Y3ScP4 [R-3m] by DFT (r2SCAN) -> total magnetic moment per atom 0.00 μB/atom
Ga2TaO3 [P1] by DFT (r2SCAN) -> total magnetic moment per atom 0.00 μB/atom
VCo7 [P-6m2] by DFT (r2SCAN) -> total magnetic moment per atom 1.12 μB/atom
FeO [Pm-3m] by r²SCAN+U -> total magnetic moment per atom 0.00 μB/atom
Th2W2O7 [Fd-3m] by DFT (r2SCAN) -> total magnetic moment per atom 0.00 μB/atom
BiNiO2F [Imma] by r²SCAN+rVV10 -> total magnetic moment per atom 0.00 μB/atom
Cu2Mg2O3 [Pmn21] by DFT (r2SCAN) -> total magnetic moment per atom 0.00 μB/atom
Cu5FeAl2Cr2O10 [C2/m] by r²SCAN+U (remark: the magnetic order is undecided) -> total magnetic moment per atom 0.05 μB/atom
Ti2CuSn [I4/mcm] by DFT (r2SCAN) (remark: the magnetic order is undecided) -> total magnetic moment per atom 0.00 μB/atom
Y2Cu2O5 [Pmmn] by r²SCAN+U -> total magnetic moment per atom 0.00 μB/atom
Ti3SiO8 [P21/c] by hybrid DFT (HSE06) -> total magnetic moment per atom 0.00 μB/atom
Ba2SrGe2 [R3] by DFT (r2SCAN) (remark: the magnetic order is undecided) -> total magnetic moment per atom 0.06 μB/atom
PaSc3Ir4Sb4 [P-43m] by DFT (r2SCAN) -> total magnetic moment per atom 0.00 μB/atom
antiperovskite La3AlN by DFT (r2SCAN) -> total magnetic moment per atom 0.00 μB/atom
Mo2Si2O7 [C2/m] by r²SCAN+U -> total magnetic moment per atom 0.00 μB/atom
Ni2Pd6Ag [I4/mmm] by DFT (r2SCAN) -> total magnetic moment per atom 0.40 μB/atom